Calculated properties

## Mg2Rh3W in #123
r2SCAN results
average DOS within approximately ±0.4 eV of the Fermi level: 0.577 states/eV per atom

## ZrTa2Ir9 in P4/mmm, neutral Ta vacancy, 24-atom cell, from the pure elements
PET-OMat-S (machine-learned potential) results
formation energy E_f: 5.29 eV

## CdPbSnTe3 in #1, neutral cadmium vacancy (VCd) (site 1 of 2), 36-atom cell, μi = μi(pure element)
BEEF-vdW results
remark: doubtful: it includes the strain energy of another functional's geometry
formation energy E_f: 0.81 eV

## AsAuEu in #194, germanium substitutional on arsenic (GeAs), on 1 of 8 sublattice sites
PBEsol results
lattice parameter along the a axis: 4.421 Å
cell length c: 7.984 Å
average distance from the dopant site to its 3 nearest neighbors: 2.501 Å
ΔV/V (per-atom volumes): -0.010 %